Calculations on hexagonal Rb3Sb (P63/mmc) with r2SCAN+rVV10 yield a net magnetic moment μ of 0.00 μB per atom. Calculations on cubic IrPSe (P213, cubic) with hybrid DFT (HSE06) yield a calculated smallest direct gap of 2.73 eV. Calculations on triclinic BaMn2(PO4)2 (P1, triclinic) with DFT (r2SCAN) yield a density of 3.68 g cm⁻³ and a cohesive energy (E_coh) of 5.52 eV per atom. With r2SCAN+D4, we obtain for orthorhombic disilyl telluride (Pnn2, orthorhombic) a density of 2.10 g cm⁻³ and an energy above the convex hull of competing phases of 8 meV per atom. With DD-r2SCANH with spin-orbit coupling, we obtain for cubic lithium caesium sulphate (F-43m, cubic) a calculated energy band gap of 9.81 eV. Calculations on SrMnAsF (P4/nmm) with r2SCAN, by a search for non-collinear orders yield a total magnetization from a noncollinear calculation of 0.00 μB per formula unit. Calculations on (CO2)(C3N3Cl3) (Imm2) with r2SCAN+D4 yield a formation energy of -0.34 eV per atom. With DFT (r2SCAN), we obtain for rhombohedral Ni12Al (R-3, rhombohedral) a formation energy of -0.11 eV per atom. Calculations on CsLiRu2O6 (P-31m) with r2SCAN+rVV10 yield a formation energy of -1.47 eV per atom. With DFT (r2SCAN), we obtain for orthorhombic Sm2ZrS5 (Pnma, orthorhombic) a V/N of 21.1 Å³/atom. With DFT (r2SCAN), we obtain for rhombohedral Tm2Yb5O8 (R-3m, rhombohedral) a V/N of 13.4 Å³/atom. Calculations on orthorhombic URuGe (Pnma, orthorhombic) with DFT (r2SCAN) yield a density of 12.12 g cm⁻³, an energy above the convex hull of competing phases of 14 meV per atom, a cohesive energy (E_coh) of 5.76 eV per atom and a DOS at the Fermi level of 0.53 per eV per atom. With DFT (r2SCAN), we obtain for tetragonal ScCoInAl4 (P4/mmm, tetragonal) a V/N of 16.9 Å³/atom. With r2SCAN+U+rVV10, we obtain for TiCl2 (Fd-3m) a density of 2.84 g cm⁻³ and an energy above the convex hull of competing phases of 15 meV per atom. As measured, TiCl2 (P-3m1) has a density of 3.13 g/cm³ (298 K). Calculations on tetragonal iron tetrapolyvanadate (P4/mmm, tetragonal) with r2SCAN+U yield a net magnetic moment μ of 0.00 μB per atom. With DFT (r2SCAN), we obtain for W2IrB2 (Fddd) a density of 14.35 g cm⁻³, an energy above the convex hull of competing phases of 944 meV per atom, a cohesive energy (E_coh) of 6.52 eV per atom and a DOS at the Fermi level of 0.37 per eV per atom.